Calculated properties

| compound | system | method | remark | quadrupole coupling eQVzz/h of ⁷⁵As [MHz] |
|---|---|---|---|---|
| zinc blende GaAs | S_As-V_Ga pair, charge -1, spin 1/2, about Cs symmetry, nucleus: As with 4 Ga at 2.45 to 2.47 Å, 4.17 Å from the atom with the most spin, mean of 2 alike | DD-PBE0 on HSE06 geometries | rough, as it's sensitive to the k-mesh | 10.0 |